{"formula": "non-crystalline In-Zn oxide of metal composition In:Zn = 5:1", "case": "O atom (bonded to 3 In and 1 Zn; 3.33 Å from the defect) at an O vacancy (charge +2; the missing O was bonded to 4 In; nearest metals In at 2.0 Å, In at 2.5 Å, In at 2.9 Å, In at 3.0 Å and Zn at 3.2 Å)", "xc": "DFT (r2SCAN)", "remark": "such values missed their lab check; a learned potential made the glass; includes a lasting rearrangement of the glass; the sign means little, as η is near 1", "¹⁷O C_Q [MHz]": 1.52, "EFG asymmetry parameter η": 1}
{"formula": "bare (110)-oriented Mo", "case": "band of the rock of CH3 bonded to C (mixed with the bend of CH bonded to two C and N; C-C stretch of CH3 bonded to C; the 2nd highest in wavenumber of 8 such; 4 modes per cell) at the reacting site after the step SiH3(NiPr2) → SiH3* + NiPr2*, 1.1 nm² per periodic cell", "xc": "rev-vdW-DF2", "remark": "not checked against measurements; the product may have lower forms", "infrared band strength per cell for out-of-plane polarisation [km/mol]": 0.1}
{"formula": "hydroxylated monoclinic ZrO2(-111), with 4.5 bridging OH per nm²", "case": "C atom (bonded to 3 H and C) of intact adsorbed butanal, coverage 0.75 per nm²", "xc": "r2SCAN+rVV10", "remark": "a bond of the surface opens", "r(C-H) [Å]": 1.09, "C–C bond length [Å]": 1.52, "height along the surface normal, measured from the adsorbate-free slab's topmost heavy atom [Å]": 3.9}
{"formula": "wurtzite gallium mononitride", "sg": "P6₃mc", "case": "Mn_Ga-Sn_Ga complex, charge +1, spin 2, about C1 symmetry, nucleus: Ga with 4 N at 1.94 to 1.96 Å, 3.16 Å from the atom with the most spin", "xc": "r2SCAN on HSE06 geometries", "remark": "the isotropic part lacks core polarization; in a test radical the isotropic part was over 25% off the all-electron value", "isotropic hf interaction constant a of ⁶⁹Ga [MHz]": 20.0, "anisotropic part (A∥ − a_iso)/2 of the ⁶⁹Ga hyperfine interaction [MHz]": 1.28}